Relaxed structures from a DFT study of C substituting for Si at the coincidence interface of B20 CoSi(001) with Ta-terminated WC-type TaN(0001)

They can include metastable forms and reference structures, such as a clean host or a free molecule. Learned potentials proposed many of the starting structures, and made any amorphous part.

A periodic cell (CCo80N63Si79Ta84), relaxed in r2SCAN with the first 74 atoms held:
307
Lattice="8.7644 0 0 -4.3822 17.5288 0 -0.3116 -1.0505 22.454" pbc="T T T"
Co 3.882 3.992 0.503
Co -0.502 4.121 0.508
Co 3.947 8.681 0.545
Co -0.561 8.758 0.528
Si 7.466 1.862 0.631
Si 3.067 6.29 0.577
Si -1.336 6.476 0.585
Si 2.982 1.716 0.663
Si 3.086 10.933 0.671
Si -1.466 11.014 0.71
Co -0.606 13.179 0.732
Co -0.593 17.106 0.742
Co 4.016 17.264 0.721
Co 4.055 13.082 0.756
Si 3.081 15.164 0.82
Si 1.692 13.062 0.906
Si -1.637 15.138 0.925
Si 1.684 17.248 0.906
Si 1.688 8.6 0.998
Si 1.69 4.043 1.128
Si 6.053 4.155 1.085
Co 0.833 6.434 1.306
Co 5.19 6.435 1.349
Si 6.054 8.641 1.275
Co 0.816 10.894 1.315
Co 5.2 1.917 1.366
Co 0.803 1.946 1.489
Co 0.853 15.151 1.524
Si -2.711 17.23 1.525
Co 5.17 10.843 1.577
Si -2.705 12.961 1.594
Co -3.662 15.147 1.78
N -0.018 4.941 19.437
N -0.019 -0.039 19.543
N 2.909 -0.026 19.532
N 5.828 0.007 19.532
N 7.292 2.448 19.5
N 1.429 2.474 19.473
N 4.379 2.505 19.486
N 2.913 4.954 19.464
N 5.825 4.983 19.461
N -1.473 7.415 19.494
N 1.437 7.44 19.463
N 4.38 7.473 19.518
N 0.001 9.927 19.483
N 2.921 9.933 19.542
N -2.922 9.959 19.544
N -1.463 12.439 19.6
N 1.44 12.474 19.552
N 4.381 12.469 19.633
N -2.93 14.991 19.624
N 0.008 15.025 19.561
N 2.909 14.967 19.618
Ta -1.467 4.138 20.834
Ta 2.89 1.722 20.862
Ta 2.886 6.648 20.875
Ta -1.422 9.074 20.869
Ta 4.372 -0.806 21.004
Ta 7.263 -0.847 20.96
Ta 0.023 1.628 21.005
Ta 5.803 1.726 21.044
Ta 1.437 4.118 21.017
Ta 4.364 4.226 20.956
Ta 0.008 6.552 20.969
Ta 5.821 6.644 21.05
Ta 1.441 9.048 21.025
Ta 4.381 9.159 21.033
Ta 0.008 11.543 21.02
Ta 2.894 11.606 20.99
Ta -1.439 14.159 20.99
Ta 1.46 -0.855 21.132
Ta 1.414 14.095 21.057
Ta -2.907 11.592 21.153
Ta 4.412 14.145 21.185
Co -1.415 5.436 2.624
Co 7.333 0.993 2.731
Si 3.875 3.237 2.729
Si -0.54 3.277 2.734
Co 2.98 5.402 2.653
Si -0.514 7.719 2.72
Si 3.844 7.7 2.722
Co 2.936 9.837 2.708
Co 3.014 1.01 2.82
Co -1.402 9.883 2.752
Si -0.478 12.098 2.872
Si 3.815 12.077 2.914
Co 2.932 14.159 2.884
Si -0.493 16.387 2.944
Co -1.395 14.207 2.983
Si 3.789 16.435 2.966
Si 0.83 5.485 3.468
Si 5.225 5.472 3.481
Si 0.823 9.888 3.537
Si 5.235 1.047 3.576
Si 0.82 1.076 3.633
Co 1.727 3.223 3.602
Co 6.102 3.212 3.576
Co 1.708 7.641 3.591
Co 6.09 7.618 3.605
Si 5.213 9.868 3.629
Si 0.839 14.219 3.711
Co -2.664 12.001 3.789
Co 1.696 11.995 3.782
Si -3.566 14.231 3.824
Co 1.704 16.346 3.804
Co -2.664 16.367 3.829
Co -0.51 4.174 4.847
Co 3.924 4.172 4.839
Si -1.385 6.296 4.916
Si 3.03 6.312 4.875
Co -0.512 8.548 4.893
Co 3.895 8.533 4.904
Co 3.914 -0.224 5.04
Co 8.275 -0.225 5.041
Si 3.021 1.911 4.97
Si 7.399 1.909 4.962
Si 3.011 10.667 5.038
Si -1.355 10.676 5.058
Co -0.486 12.909 5.087
Co 3.882 12.9 5.084
Si 3.012 15.05 5.149
Si -1.355 15.062 5.163
Si 1.62 4.128 5.682
Si 6.046 4.069 5.712
Si 1.623 8.496 5.749
Co 5.19 1.941 5.818
Co 0.764 1.977 5.82
Co 0.723 6.363 5.758
Si 6.033 8.472 5.79
Si 1.631 -0.263 5.905
Co 5.162 6.307 5.913
Co 0.758 10.717 5.916
Co 5.148 10.722 5.925
Si 1.65 12.851 5.941
Si 1.658 17.234 5.901
Si -2.73 12.859 5.954
Co -3.616 15.119 6.025
Co 0.782 15.099 6.003
Co 2.896 5.451 6.945
Si 3.856 3.302 7.006
Co 2.964 1.077 7.129
Co 7.369 1.056 7.126
Co 7.208 5.409 7.094
Si 3.801 7.675 7.112
Si -0.544 3.304 7.158
Si -0.592 7.627 7.19
Co -1.446 9.761 7.184
Co 2.933 9.787 7.15
Si -0.546 12.024 7.331
Si 3.835 12.026 7.343
Co -1.435 14.191 7.298
Co 2.955 14.182 7.286
Si -0.535 16.446 7.294
Si 3.844 16.46 7.375
C 5.39 5.618 7.761
Co 1.706 3.303 7.894
Si 0.765 5.464 7.877
Co 1.62 7.606 7.944
Si 5.242 1.141 7.989
Si 0.782 1.18 8.027
Co 6.168 3.179 7.99
Co 6.055 7.431 8.034
Si 0.781 9.81 8.032
Si 5.218 9.843 8.029
Si 0.83 14.246 8.141
Co 1.687 11.941 8.163
Co -2.67 11.974 8.196
Si -3.582 14.272 8.156
Co 1.733 16.405 8.186
Co -2.689 16.464 8.156
Co 4.163 4.437 8.844
Si 3.032 6.357 9.203
Co 3.908 8.526 9.249
Co 3.901 -0.091 9.345
Si 3.041 2.05 9.28
Co -0.525 4.233 9.334
Co -0.518 8.478 9.405
Co -0.507 12.962 9.487
Co 3.856 12.955 9.517
Co 8.255 -0.048 9.558
Si 3.005 10.604 9.648
Si -1.374 15.196 9.614
Si -1.363 10.694 9.739
Si 2.993 15.123 9.845
Si 7.394 2.128 9.916
Si 2.121 4.264 9.92
Si -1.355 6.328 9.938
Si 6.031 4.32 9.99
Co 5.044 2.23 10.105
Co 0.949 2.296 10.141
Co 0.944 6.197 10.069
Co 5.024 6.379 10.125
Si 1.753 8.32 10.1
Si 5.994 8.426 10.138
Si 5.985 -0.041 10.204
Si 1.737 0.081 10.17
Si 1.62 12.8 10.25
Si -2.744 12.988 10.249
Co 0.817 10.511 10.295
Co 5.191 10.652 10.289
Co 0.74 15.205 10.313
Co -3.534 15.285 10.329
Ta 2.917 1.603 12.144
Ta 4.363 4.155 12.106
Ta 2.904 6.65 12.128
Ta 7.339 4.062 12.221
Ta 4.342 9.152 12.238
Ta -1.434 9.256 12.221
Ta -1.45 14.175 12.244
Ta -0.005 1.532 12.263
Ta 5.859 1.6 12.316
Ta 1.43 4.149 12.273
Ta -0.013 6.687 12.273
Ta 5.889 6.661 12.29
Ta 2.935 11.645 12.254
Ta 0.007 11.757 12.314
Ta 4.362 14.084 12.331
Ta 2.938 16.577 12.274
Ta -0.004 16.685 12.279
Ta 1.474 9.243 12.4
Ta -2.932 11.668 12.443
Ta 1.489 14.18 12.416
Ta -2.957 16.599 12.434
N 1.456 2.432 13.684
N 4.374 2.464 13.664
N 7.316 2.452 13.739
N -0.019 4.999 13.715
N 2.923 4.98 13.651
N 5.841 4.954 13.664
N -1.458 7.523 13.734
N 1.463 7.488 13.723
N 4.387 7.481 13.706
N -0.005 -0.084 13.816
N 5.837 -0.074 13.764
N 2.914 -0.047 13.761
N -0.013 10.028 13.775
N 2.941 9.995 13.783
N 5.838 9.971 13.765
N -1.46 12.51 13.817
N 1.457 12.478 13.811
N 4.388 12.467 13.85
N -2.925 14.939 13.81
N -0.008 14.997 13.781
N 2.938 14.964 13.836
Ta 2.916 1.629 15.136
Ta 1.454 4.131 15.129
Ta 4.376 4.132 15.1
Ta 7.298 4.131 15.135
Ta 2.921 6.64 15.121
Ta 5.838 6.64 15.15
Ta -0.005 1.621 15.176
Ta 5.835 1.623 15.172
Ta -0.004 6.649 15.154
Ta 1.46 9.147 15.206
Ta 4.383 9.141 15.186
Ta -1.464 9.15 15.179
Ta 2.922 11.649 15.231
Ta -0.003 11.657 15.23
Ta -1.461 14.152 15.234
Ta -2.923 16.643 15.245
Ta 2.917 16.646 15.221
Ta -0.006 16.654 15.204
Ta -2.921 11.648 15.262
Ta 1.458 14.148 15.256
Ta 4.381 14.141 15.264
N 2.915 -0.041 16.647
N 1.453 2.464 16.597
N 4.373 2.468 16.589
N 7.295 2.456 16.607
N -0.004 4.963 16.583
N 2.915 4.964 16.569
N 5.83 4.966 16.578
N -1.47 7.466 16.606
N 1.458 7.465 16.603
N 4.377 7.468 16.604
N -0.003 9.975 16.645
N -0.007 -0.048 16.665
N 5.835 -0.04 16.65
N 2.924 9.974 16.655
N 5.835 9.971 16.659
N -1.466 12.482 16.696
N 1.46 12.478 16.687
N 4.379 12.478 16.711
N -2.926 14.976 16.707
N -0.007 14.986 16.684
N 2.921 14.978 16.702
Ta 2.911 1.634 18.042
Ta -1.475 4.129 18.018
Ta 1.451 4.132 18.039
Ta 4.372 4.139 18.028
Ta -0.009 6.623 18.042
Ta 2.915 6.628 18.029
Ta -0.013 1.625 18.073
Ta 5.83 1.636 18.076
Ta 5.83 6.632 18.059
Ta -1.469 9.126 18.064
Ta 1.459 9.13 18.085
Ta 4.379 9.135 18.099
Ta -0.004 11.637 18.119
Ta 2.919 11.637 18.13
Ta -1.464 14.148 18.147
Ta 1.455 14.149 18.145
Ta -2.931 16.653 18.143
Ta -0.008 16.666 18.108
Ta 2.912 16.654 18.116
Ta -2.927 11.64 18.163
Ta 4.378 14.144 18.186

A periodic cell (CCo80N63Si79Ta84), relaxed in r2SCAN with the first 74 atoms held:
307
Lattice="8.7644 0 0 -4.3822 17.5288 0 -0.3116 -1.0505 22.454" pbc="T T T"
Co 3.882 3.992 0.503
Co -0.502 4.121 0.508
Co 3.947 8.681 0.545
Co -0.561 8.758 0.528
Si 7.466 1.862 0.631
Si 3.067 6.29 0.577
Si -1.336 6.476 0.585
Si 2.982 1.716 0.663
Si 3.086 10.933 0.671
Si -1.466 11.014 0.71
Co -0.606 13.179 0.732
Co -0.593 17.106 0.742
Co 4.016 17.264 0.721
Co 4.055 13.082 0.756
Si 3.081 15.164 0.82
Si 1.692 13.062 0.906
Si -1.637 15.138 0.925
Si 1.684 17.248 0.906
Si 1.688 8.6 0.998
Si 1.69 4.043 1.128
Si 6.053 4.155 1.085
Co 0.833 6.434 1.306
Co 5.19 6.435 1.349
Si 6.054 8.641 1.275
Co 0.816 10.894 1.315
Co 5.2 1.917 1.366
Co 0.803 1.946 1.489
Co 0.853 15.151 1.524
Si -2.711 17.23 1.525
Co 5.17 10.843 1.577
Si -2.705 12.961 1.594
Co -3.662 15.147 1.78
N -0.018 4.941 19.437
N -0.019 -0.039 19.543
N 2.909 -0.026 19.532
N 5.828 0.007 19.532
N 7.292 2.448 19.5
N 1.429 2.474 19.473
N 4.379 2.505 19.486
N 2.913 4.954 19.464
N 5.825 4.983 19.461
N -1.473 7.415 19.494
N 1.437 7.44 19.463
N 4.38 7.473 19.518
N 0.001 9.927 19.483
N 2.921 9.933 19.542
N -2.922 9.959 19.544
N -1.463 12.439 19.6
N 1.44 12.474 19.552
N 4.381 12.469 19.633
N -2.93 14.991 19.624
N 0.008 15.025 19.561
N 2.909 14.967 19.618
Ta -1.467 4.138 20.834
Ta 2.89 1.722 20.862
Ta 2.886 6.648 20.875
Ta -1.422 9.074 20.869
Ta 4.372 -0.806 21.004
Ta 7.263 -0.847 20.96
Ta 0.023 1.628 21.005
Ta 5.803 1.726 21.044
Ta 1.437 4.118 21.017
Ta 4.364 4.226 20.956
Ta 0.008 6.552 20.969
Ta 5.821 6.644 21.05
Ta 1.441 9.048 21.025
Ta 4.381 9.159 21.033
Ta 0.008 11.543 21.02
Ta 2.894 11.606 20.99
Ta -1.439 14.159 20.99
Ta 1.46 -0.855 21.132
Ta 1.414 14.095 21.057
Ta -2.907 11.592 21.153
Ta 4.412 14.145 21.185
Co 7.336 5.434 2.622
Co 7.316 0.99 2.736
Si 3.859 3.236 2.736
Si -0.56 3.27 2.734
Co 2.968 5.397 2.651
Si -0.517 7.722 2.717
Si 3.834 7.699 2.725
Co 2.927 9.836 2.71
Co 2.999 1.011 2.827
Co -1.408 9.886 2.754
Si -0.487 12.095 2.876
Si 3.804 12.073 2.918
Co 2.921 14.157 2.886
Si -0.505 16.386 2.948
Co -1.406 14.205 2.987
Si 3.776 16.431 2.967
Si 0.819 5.478 3.463
Si 5.204 5.474 3.486
Si 0.816 9.887 3.541
Si 0.803 1.075 3.641
Si 5.214 1.05 3.59
Co 1.706 3.216 3.605
Co 6.078 3.211 3.583
Co 1.698 7.641 3.588
Co 6.086 7.641 3.585
Si 5.199 9.87 3.635
Si 0.826 14.215 3.716
Co -2.677 11.998 3.794
Co 1.685 11.99 3.792
Si -3.582 14.225 3.827
Co 1.688 16.346 3.81
Co -2.68 16.364 3.832
Co -0.524 4.165 4.838
Co 3.875 4.156 4.854
Si -1.391 6.309 4.887
Si 2.995 6.299 4.887
Co 3.869 8.536 4.907
Co -0.519 8.554 4.893
Co 3.884 -0.222 5.047
Co 8.247 -0.222 5.042
Si 2.995 1.916 4.991
Si 7.361 1.905 4.97
Si -1.371 10.675 5.068
Si 2.992 10.66 5.059
Co -0.504 12.905 5.093
Co 3.86 12.894 5.09
Si 2.986 15.043 5.156
Si -1.38 15.055 5.17
Si 1.606 4.12 5.699
Si 5.996 4.101 5.708
Co 0.734 6.359 5.733
Co 0.743 1.983 5.845
Co 5.128 6.356 5.774
Si 1.616 8.489 5.76
Si 6.014 8.479 5.79
Si 1.604 -0.268 5.905
Co 5.137 1.963 5.853
Co 0.742 10.704 5.935
Co 5.126 10.714 5.944
Si 1.621 17.236 5.904
Si -2.755 12.848 5.962
Si 1.626 12.839 5.952
Co -3.644 15.112 6.029
Co 0.754 15.092 6.011
Co -1.482 5.42 7.006
Co 2.91 5.409 7.022
Co 7.307 1.052 7.142
Si -0.634 3.284 7.101
Si 3.79 3.294 7.119
Co 2.91 1.07 7.156
Si -0.606 7.631 7.177
Si 3.805 7.64 7.155
Co -1.464 9.761 7.192
Co 2.913 9.76 7.178
Si -0.575 12.005 7.34
Co -1.467 14.178 7.304
Co 2.924 14.17 7.296
Si -0.575 16.438 7.297
Si 3.803 12.004 7.359
Si 3.801 16.45 7.369
Si 0.713 5.463 7.828
Si 5.169 5.447 7.892
Si 5.186 1.124 8.009
Si 0.729 1.165 8.019
Co 6.059 3.222 7.984
Co 1.602 3.329 8.003
Co 1.611 7.555 7.967
Co 6.06 7.537 8.057
Si 0.765 9.766 8.053
Si 5.176 9.803 8.059
Si 0.797 14.23 8.146
Co 1.659 11.912 8.179
Co -2.707 11.955 8.204
Si -3.617 14.26 8.162
Co 1.691 16.395 8.188
Co -2.729 16.456 8.158
Co -0.649 4.181 9.245
Co 3.798 4.204 9.204
Si 2.951 2.035 9.344
Si 2.922 6.249 9.296
Co 3.812 8.478 9.319
Co 3.828 -0.109 9.359
Co -0.571 8.444 9.423
Co 8.209 -0.04 9.532
Co -0.54 12.948 9.49
Co 3.818 12.937 9.528
Si -1.411 15.18 9.613
C 1.248 4.106 9.721
Si 2.949 10.555 9.695
Si -1.408 10.679 9.739
Si 2.956 15.104 9.848
Si 7.301 2.081 9.911
Si -1.436 6.283 9.912
Si 5.912 4.222 10.025
Co 4.972 2.129 10.149
Co 0.844 2.353 10.146
Co 0.852 5.908 10.099
Co 4.975 6.306 10.111
Si 5.938 -0.074 10.21
Si 1.661 0.063 10.181
Si 1.607 8.179 10.152
Si 5.934 8.398 10.165
Si -2.779 12.984 10.249
Co 0.759 10.486 10.309
Co 5.149 10.635 10.302
Si 1.585 12.783 10.256
Co 0.703 15.19 10.316
Co -3.572 15.284 10.329
Ta 2.933 1.586 12.132
Ta 1.537 4.177 12.076
Ta 2.929 6.669 12.111
Ta 4.424 4.138 12.162
Ta 7.39 4.069 12.178
Ta 0.025 6.758 12.245
Ta -1.424 9.262 12.211
Ta -1.452 14.173 12.244
Ta 0.006 1.518 12.266
Ta 5.883 1.589 12.326
Ta 5.912 6.671 12.306
Ta 4.358 9.161 12.265
Ta 2.937 11.652 12.26
Ta 0.005 11.762 12.321
Ta 4.362 14.085 12.338
Ta 2.942 16.572 12.272
Ta 0.002 16.676 12.294
Ta 1.492 9.254 12.397
Ta -2.927 11.672 12.446
Ta 1.488 14.177 12.419
Ta -2.951 16.595 12.447
N 1.474 2.448 13.645
N 0.038 5.004 13.634
N 2.941 4.983 13.625
N 4.396 2.451 13.669
N 7.342 2.459 13.725
N 5.879 4.959 13.661
N -1.437 7.527 13.727
N 1.483 7.503 13.722
N 4.411 7.481 13.717
N 0.002 -0.088 13.821
N 2.919 -0.051 13.77
N 5.847 -0.076 13.772
N -0.001 10.032 13.774
N 2.956 10.002 13.795
N 5.85 9.973 13.769
N -1.456 12.511 13.824
N 1.461 12.481 13.817
N -2.922 14.936 13.819
N -0.006 14.996 13.785
N 2.941 14.965 13.839
N 4.393 12.466 13.853
Ta 2.927 1.634 15.128
Ta 1.475 4.134 15.081
Ta 4.394 4.132 15.099
Ta 7.325 4.135 15.112
Ta 0.017 6.646 15.135
Ta 2.937 6.64 15.112
Ta 0.01 1.626 15.166
Ta 5.851 1.625 15.173
Ta 5.859 6.639 15.151
Ta 1.471 9.15 15.207
Ta 4.395 9.14 15.192
Ta -1.45 9.151 15.179
Ta 0.003 11.659 15.233
Ta 2.928 11.651 15.235
Ta -1.457 14.152 15.238
Ta -2.917 16.643 15.249
Ta 2.923 16.648 15.224
Ta 0 16.656 15.209
Ta -2.914 11.648 15.264
Ta 1.462 14.15 15.259
Ta 4.386 14.141 15.268
N 2.921 -0.038 16.648
N 1.464 2.47 16.581
N 4.383 2.47 16.588
N 7.309 2.461 16.6
N 0.012 4.963 16.562
N 2.924 4.964 16.556
N 5.846 4.965 16.572
N -1.456 7.465 16.602
N 1.468 7.464 16.598
N 4.387 7.466 16.604
N 0.004 9.974 16.646
N -0.002 -0.045 16.664
N 5.841 -0.038 16.652
N 2.93 9.974 16.659
N 5.843 9.971 16.661
N -1.462 12.483 16.699
N 1.464 12.479 16.69
N 4.383 12.478 16.714
N -2.923 14.977 16.71
N -0.004 14.987 16.687
N 2.925 14.979 16.704
Ta 2.915 1.637 18.039
Ta -1.467 4.13 18.011
Ta 1.456 4.132 18.026
Ta 4.377 4.14 18.025
Ta -0.003 6.622 18.035
Ta 2.92 6.627 18.025
Ta -0.008 1.628 18.069
Ta 5.835 1.638 18.075
Ta 5.837 6.631 18.058
Ta -1.464 9.125 18.064
Ta 1.462 9.129 18.085
Ta 4.383 9.134 18.1
Ta -0.001 11.636 18.12
Ta 2.922 11.637 18.132
Ta -1.462 14.148 18.149
Ta 1.457 14.15 18.146
Ta -2.929 16.655 18.144
Ta -0.006 16.668 18.109
Ta 2.915 16.655 18.117
Ta -2.924 11.64 18.164
Ta 4.38 14.145 18.188

A slab (CCo80N63Si79Ta84, net moment 1.9 μB), relaxed in r2SCAN with the first 74 atoms held:
307
Lattice="8.7644 0 0 -4.3822 17.5288 0 0 0 33.45" pbc="T T F"
N 7.292 2.448 13.733
N 1.429 2.474 13.706
N 4.379 2.505 13.719
N -0.018 4.941 13.67
N 2.913 4.954 13.697
N 5.825 4.983 13.695
N -1.473 7.415 13.727
N 1.437 7.44 13.696
N 0.001 9.927 13.716
N 5.828 0.007 13.765
N 4.38 7.473 13.751
N 2.921 9.933 13.775
N 5.842 9.959 13.778
N -1.463 12.439 13.833
N 1.44 12.474 13.785
N 0.008 15.025 13.794
N -1.473 17.503 13.765
N 4.363 17.49 13.776
N 4.381 12.469 13.867
N -2.93 14.991 13.857
N 2.909 14.967 13.851
Ta 2.89 1.722 15.095
Ta 7.297 4.138 15.067
Ta 2.886 6.648 15.109
Ta -1.422 9.074 15.103
Ta 0.023 1.628 15.238
Ta 1.437 4.118 15.25
Ta 4.364 4.226 15.189
Ta 0.008 6.552 15.202
Ta 2.894 11.606 15.223
Ta -1.439 14.159 15.224
Ta -0.01 16.723 15.237
Ta 2.881 16.682 15.194
Ta 5.803 1.726 15.277
Ta 5.821 6.644 15.283
Ta 1.441 9.048 15.258
Ta 4.381 9.159 15.267
Ta 0.008 11.543 15.253
Ta 1.414 14.095 15.29
Ta 5.857 11.592 15.386
Ta 4.412 14.145 15.418
Ta -2.922 16.674 15.365
Co 3.571 2.941 17.19
Co 7.95 3.071 17.195
Co 3.635 7.631 17.232
Co -0.873 7.708 17.216
Si 7.155 0.812 17.318
Si 2.756 5.24 17.264
Si 7.116 5.425 17.272
Si 2.671 0.666 17.35
Si 2.774 9.882 17.358
Si -1.777 9.964 17.398
Co 3.743 12.031 17.443
Co -0.918 12.128 17.419
Co -0.904 16.055 17.429
Co 3.705 16.214 17.409
Si 2.769 14.113 17.507
Si 1.381 12.011 17.594
Si -1.949 14.087 17.613
Si 1.373 16.198 17.593
Si 1.377 7.549 17.685
Si 1.378 2.992 17.815
Si 5.741 3.105 17.772
Co 0.522 5.383 17.993
Co 4.878 5.384 18.036
Si 5.742 7.591 17.963
Co 0.504 9.844 18.002
Co 4.888 0.867 18.053
Co 0.491 0.895 18.177
Co 0.541 14.1 18.211
Si -3.023 16.18 18.212
Co 4.858 9.792 18.264
Si 5.747 11.91 18.281
Co 4.791 14.097 18.467
C 2.91 4.969 5.251
Ta 1.456 4.115 6.439
Ta 4.365 4.116 6.439
Ta 2.912 6.643 6.438
Ta -0.018 1.581 6.528
Ta 2.91 1.605 6.535
Ta 5.84 1.581 6.527
Ta 7.293 4.118 6.506
Ta -0.013 6.635 6.515
Ta 5.835 6.636 6.518
Ta -1.471 9.143 6.53
Ta 1.438 9.173 6.529
Ta 4.387 9.173 6.534
Ta -0.011 11.658 6.553
Ta 2.913 11.658 6.559
Ta 5.835 11.658 6.559
Ta -1.471 14.145 6.57
Ta 1.452 14.144 6.564
Ta 4.374 14.144 6.571
Ta -2.928 16.636 6.556
Ta -0.014 16.637 6.552
Ta 2.912 16.625 6.553
N 1.447 2.433 7.988
N 4.373 2.433 7.988
N 7.293 2.438 7.985
N -0.024 4.961 7.973
N 2.911 4.963 7.972
N 5.845 4.962 7.974
N -1.472 7.467 7.97
N 1.438 7.484 7.981
N 4.385 7.485 7.985
N -0.011 9.982 8.009
N 2.914 9.988 8.012
N 5.834 9.984 8.014
N -1.471 12.479 8.039
N 1.451 12.48 8.036
N 4.375 12.481 8.043
N -2.931 14.972 8.043
N -0.011 14.972 8.038
N 2.914 14.969 8.043
N -1.473 17.473 8.012
N 1.452 17.466 8.018
N 4.372 17.465 8.02
Ta -0.01 1.615 9.414
Ta 2.91 1.619 9.409
Ta 5.831 1.617 9.413
Ta 1.449 4.125 9.377
Ta 4.372 4.127 9.377
Ta 7.292 4.123 9.386
Ta -0.01 6.633 9.389
Ta 2.912 6.639 9.379
Ta 5.831 6.635 9.394
Ta -1.47 9.142 9.416
Ta 1.452 9.143 9.416
Ta 4.374 9.144 9.423
Ta -0.01 11.645 9.448
Ta -0.01 16.643 9.444
Ta 2.912 16.64 9.448
Ta 2.914 11.647 9.455
Ta 5.835 11.646 9.46
Ta -1.471 14.144 9.466
Ta 1.452 14.144 9.462
Ta 4.375 14.143 9.475
Ta -2.932 16.642 9.452
N 1.445 2.459 10.849
N 4.374 2.461 10.849
N -0.006 4.958 10.829
N 2.908 4.961 10.825
N 5.827 4.966 10.833
N -1.474 7.461 10.847
N 1.451 7.469 10.842
N 7.291 2.447 10.854
N 4.374 7.471 10.852
N -0.005 9.971 10.874
N 2.915 9.973 10.886
N 5.832 9.978 10.888
N -1.473 12.475 10.92
N 1.453 12.477 10.91
N 4.378 12.478 10.931
N -2.933 14.976 10.932
N -0.009 14.977 10.915
N 2.916 14.97 10.925
N -1.475 17.475 10.887
N 1.45 17.481 10.888
N 4.375 17.473 10.895
Ta -0.015 1.62 12.31
Ta 2.909 1.628 12.287
Ta 5.829 1.631 12.315
Ta 1.448 4.13 12.279
Ta 4.37 4.137 12.274
Ta 7.288 4.126 12.259
Ta -0.012 6.623 12.278
Ta 2.912 6.63 12.269
Ta 5.829 6.634 12.299
Ta -1.472 9.127 12.297
Ta 1.456 9.13 12.315
Ta 4.376 9.137 12.332
Ta -0.007 11.636 12.346
Ta 2.91 16.648 12.347
Ta -0.01 16.66 12.342
Ta 2.917 11.637 12.357
Ta 5.835 11.64 12.388
Ta -1.467 14.144 12.376
Ta 1.453 14.145 12.371
Ta 4.375 14.141 12.412
Ta -2.934 16.648 12.372
Co 2.652 4.354 19.349
Co 7.028 4.38 19.321
Si 3.551 2.198 19.439
Si 7.912 2.228 19.436
Si 3.534 6.637 19.418
Si -0.825 6.656 19.401
Co -1.704 8.825 19.43
Co 2.613 8.778 19.384
Co 2.619 17.49 19.428
Si -0.797 11.048 19.535
Co -1.686 17.504 19.517
Si 3.516 11.029 19.579
Co 2.608 13.116 19.56
Si -0.811 15.352 19.623
Si 3.488 15.408 19.642
Co -1.705 13.162 19.662
Si 0.515 4.418 20.179
Si 4.902 4.429 20.194
Si 0.512 8.82 20.217
Si 0.51 0.046 20.334
Si 4.908 0.028 20.292
Co 1.407 2.173 20.333
Co 5.783 2.168 20.298
Co 1.399 6.55 20.295
Co 5.795 6.569 20.284
Si 4.909 8.809 20.309
Co 1.399 10.924 20.433
Si 0.522 13.182 20.377
Co 5.798 10.946 20.451
Si 4.899 13.183 20.493
Co -2.975 15.337 20.507
Co 1.393 15.307 20.481
Co 3.604 3.117 21.577
Co 7.97 3.123 21.572
Si 2.709 5.237 21.625
Si 7.099 5.248 21.613
Co -0.774 7.482 21.581
Co 3.588 7.474 21.589
Si 2.715 0.883 21.706
Si 7.077 0.886 21.691
Si -1.644 9.618 21.701
Si 2.714 9.597 21.709
Co -0.769 11.857 21.727
Co 3.564 11.852 21.726
Co -0.774 16.27 21.727
Co 3.573 16.288 21.72
Si -1.658 14.02 21.819
Si 2.706 14.01 21.798
Si 1.335 3.059 22.47
Si 5.721 3.061 22.455
Co 0.464 5.285 22.514
Co 4.849 5.296 22.504
Si 1.35 7.42 22.463
Si 5.735 7.418 22.463
Co 0.455 0.922 22.572
Co 4.853 0.927 22.567
Co 0.473 9.664 22.572
Co 4.857 9.659 22.581
Si 1.346 11.802 22.581
Si 5.734 11.802 22.587
Si -3.051 16.216 22.58
Si 1.336 16.216 22.577
Co 0.48 14.057 22.666
Co 4.844 14.052 22.662
Co 2.656 4.363 23.782
Co 7.034 4.368 23.766
Co -1.718 8.721 23.816
Co 2.652 8.727 23.836
Co 2.663 0 23.861
Co 7.036 0.001 23.866
Si 7.925 2.25 23.895
Si 3.542 2.255 23.902
Si -0.826 6.587 23.877
Si 3.551 6.598 23.877
Co -1.725 13.123 23.923
Co 2.643 13.123 23.918
Si -0.828 10.971 23.959
Si 3.546 10.964 23.963
Si -0.842 15.379 23.975
Si 3.538 15.38 23.977
Si 0.517 0.05 24.721
Co 1.405 2.197 24.743
Co 5.781 2.212 24.696
Si 4.914 4.426 24.681
Co 1.409 6.572 24.702
Co 5.804 6.572 24.702
Si 0.537 8.798 24.721
Si 4.931 8.798 24.72
Si 4.904 0.069 24.75
Si 0.578 4.383 24.75
Co 5.805 10.937 24.768
Co 1.41 10.953 24.784
Si 0.527 13.188 24.801
Si 4.909 13.179 24.789
Co 1.415 15.346 24.79
Co -2.977 15.354 24.788
Co 7.89 3.138 25.951
Co 3.561 3.183 26.012
Co -0.813 7.495 25.99
Co 3.573 7.517 25.981
Co -0.832 11.875 26.066
Co 3.551 11.878 26.062
Co -0.835 16.286 26.056
Co 3.541 16.302 26.06
Si 2.697 0.915 26.215
Si 2.71 5.332 26.213
Si 7.066 5.256 26.233
Si 7.045 0.941 26.28
Si -1.696 9.632 26.301
Si 2.687 9.641 26.295
Si -1.705 14.038 26.332
Si 2.671 14.038 26.341
Co 0.488 1.004 26.804
Co 0.506 5.339 26.845
Co 4.884 5.343 26.816
Co 4.865 0.98 26.864
Si 5.705 3.148 26.879
Si 1.344 7.511 26.886
Si 5.712 7.494 26.886
Co 0.494 9.697 26.863
Co 4.882 9.69 26.871
Si 1.319 11.889 26.942
Si 5.69 11.873 26.94
Co 0.484 14.104 26.914
Co 4.867 14.102 26.901
Si -3.076 16.286 26.925
Si 1.305 16.294 26.94
